SOGGA predicts that a neutral F interstitial in GeBiTe3 (No. 2) (30-atom host supercell, chemical potentials taken from the elemental phases) (remark: doubtful: it includes the strain energy of another functional's geometry) has a formation energy of -3.0 eV.
HSE06 hybrid DFT predicts that the RbPtO6I(11-20) surface (No. 149) (5.2 Å thick) has an ionization potential of 7.1 eV.
r2SCAN meta-GGA predicts that a neutral As interstitial in Al8P7As (Amm2) (32-atom cell, from the pure elements) (remark: doubtful) has a formation energy of 4.1 eV.
SevenNet-0 (machine-learned potential) predicts that TiNi3Al4 (No. 139) has a formation energy of -0.6 eV/atom.
DFT (PBEsol) predicts that SrNiSi3 (No. 107) has a density of states within about 0.2 eV of the Fermi level of 0.311 states/eV per atom.
HSE06+D3 predicts that CdI2-type tin diselenide has a lattice constant a of 3.813 Å and a lattice constant c of 6.339 Å. As measured, SnSe2 (P-3m1) has a = 3.799 Å (CdI2 type (C6)).
r2SCAN meta-GGA gives CsAsH2 (No. 8) a calculated smallest direct gap of 2.379 eV.
DFT (PBEsol) predicts that CrFe4Rh (No. 216) (remark: doubtful) has a density of states within about 0.4 eV of the Fermi level of 0.968 states/eV per atom, a spin polarisation near the Fermi level of 10.69 % and a largest spin moment on one atom of 2.176 μB.
OFR2 predicts that As at the Sb position in Cu3SbS4 (No. 31) (1 out of 4) has a density of states within about 0.4 eV of the Fermi level of 0.240 states/eV per atom.
mTASK predicts that TiRuSi (No. 62) has a density of states within about 0.4 eV of the Fermi level of 0.289 states/eV per atom.
DFT-LDA predicts that the Ag2Zn8Ga(100) surface (No. 12) (13.4 Å thick) has a work function of 4.5 eV.
HSEsol+SOC gives the (101) surface of AgBiOSe (P4/nmm) (3.7 Å film) an ionization potential of 4.9 eV.
optB86b-vdW predicts that Mo at the Ti position (site 2 of 3) in Ti3WAl2C2 (No. 156) (1 out of 12) has a density of states within about 0.4 eV of the Fermi level of 0.435 states/eV per atom.
DFT (PBEsol) gives the (110) surface of MnCo3B2 (Fmm2) (7.2 Å film) a density of states within about 0.2 eV of the Fermi level of 0.842 states/eV per atom, a spin polarisation near the Fermi level of -14.41 % and a largest spin moment on one atom of 3.031 μB.
HSE06 hybrid DFT gives Ba2Ca2Ag4TeS3F4 (I4mm) a volume of 20 Å³/atom.
DFT (PBEsol) gives neutral antisite Al on the Ga sublattice in GaAl5Sb6 (No. 25) (cell size N_atoms = 48) a calculated widest gap near the Fermi level of 0.991 eV and a calculated gap between filled and empty levels of 0.991 eV.
N12 gives the HfMoO4(110) surface (No. 141) (7.0 Å thick) a magnetic moment of 0.3 μB/atom.
SevenNet-l3i5 (machine-learned potential) gives Nb at the Si position in B2 ruthenium monosilicide (1 out of 16) a substitution energy of 0.8 eV.
r2SCAN meta-GGA predicts that a neutral Cu self-interstitial in LaCu2Ga3 (No. 191) (cell size N_atoms = 36) has a density of states within about 0.4 eV of the Fermi level of 0.307 states/eV per atom.
r2SCAN meta-GGA gives Sn at the In position in La2ScInO6 (No. 14) (1 out of 4) a substitution energy of 2.0 eV.
HSE06 hybrid DFT gives C at the P position (site 1 of 2) in In2NP (No. 156) (1 out of 8) a calculated gap between filled and empty levels of 0.000 eV.
r2SCAN meta-GGA predicts that the Zr4TaN4(001) surface (No. 87) (6.9 Å thick) has a mean distance to the nearest neighbour of 2.189 Å, a distance between the film's outermost nuclei of 4.798 Å and a shortest distance between two atoms of 2.171 Å.
HSE06 hybrid DFT predicts that the (010) surface of PtNi2 (C2/m) (5.5 Å film) (remark: doubtful: the run may have ended in a false, metastable or unconverged electronic or spin state) has a magnetic moment of 0.8 μB/atom.
PBEsol+DMFT gives Ti at the Co position in CsCl-type cobalt monosilicide (No. 221) (doped with 25% titanium) a largest lasting moment of a d shell in the paramagnet of 0.230 μB and a largest instantaneous moment of a d shell of 1.668 μB.
r2SCAN meta-GGA predicts that La4RuIr (No. 65) has a density of states within about 0.2 eV of the Fermi level of 0.640 states/eV per atom.
HSE06 hybrid DFT gives Sc3PdNi2 (No. 123) (remark: doubtful: it includes the strain energy of another functional's geometry) a formation energy of -0.7 eV/atom.
BEEF-vdW predicts that Mo at the Ta position in L12 TaRh3 (1 out of 8) has a density of states within about 0.4 eV of the Fermi level of 0.639 states/eV per atom.
HSE12s gives the RhPdBi4(101) surface (No. 123) (15.4 Å thick) a calculated band gap of 0.0 eV.
MACE-MPA-0 (machine-learned potential) gives Ti5CrSi2 (No. 115) a bulk modulus of 172 GPa.
DFT (PBEsol) predicts that Fe at the Ru position in Sr3CoRuO6 (No. 167) (1 out of 4) has a substitution energy of -1.1 eV.
r2SCAN meta-GGA gives Y3IrAu2In3 (No. 189) a lattice constant a of 7.671 Å, a lattice constant c of 3.946 Å, a density of 9.887 g/cm³, a mean distance to the nearest neighbour of 2.892 Å and a shortest distance between two atoms of 2.776 Å.
PET-MAD-S 1.6 (machine-learned potential) gives a neutral In monovacancy (site 3 of 4) in In4Ga2AlAs7 (No. 160) (56-atom host supercell, chemical potentials taken from the elemental phases) a formation energy of 3.4 eV.